Calculated properties

amorphous SiO2 with 4.1 OH per nm², reaction O-H* + TiBr4 → O-TiBr3* + HBr, 1.45 nm² cell, gas at 10 Pa / transition-state theory on optB88-vdW//r2SCAN+rVV10 (remark: r2SCAN+rVV10 missed its lab check on sticking probabilities; a higher saddle may lie on the way; a lower path may exist; one patch of a glass that a learned potential made; the adsorbed and transition states count from slightly different forms of the surface; the slab has a lower form) / Arrhenius activation energy of the surface reaction starting from the adsorbed state at 250 °C: 0.43 eV / log10 of the first-order rate constant for reaction of the adsorbed species, in s⁻¹, at 250 °C: 8.4